DFT results

Within PBEsol, orthorhombic ordered CoNiSn₀.₅Si₀.₅ (Pmc2₁) (1/1 SL) is found to have an average nearest-neighbor distance around Sn (CN = 10) of 2.553 Å.